First-principles data

DD-r²SCAN gives the F<sub>i</sub>–F<sub>C</sub> pair in 4H-CSi (at the k site of C, total magnetic moment 0 μ_B for q = +2 and 1 μ_B for q = +1) a mass-weighted displacement ΔQ between the charge states (+2/+1) of 0.51 amu^½ Å and a largest displacement of an atom between the charge states (+2/+1) of 0.04 Å.

r²SCAN gives the Si<sub>i</sub>–Bi<sub>Si</sub> pair in diamond cubic Si (μ<sub>tot</sub>(q = +1) = 0 μB, μ<sub>tot</sub>(q = 0) = 1 μB, q = 0 in a metastable atomic configuration) a mass-weighted displacement ΔQ between the charge states (+1/0) of 3.10 amu^½ Å and a largest displacement of an atom between the charge states (+1/0) of 0.20 Å.